DFT-PBE predicts that MgZnCd2Se4 (space group Pm) (1 + 1 superlattice) has a mean distance from Mg to its 4 nearest neighbours of 2.615 Å and a mean distance from Zn to its 4 nearest neighbours of 2.526 Å.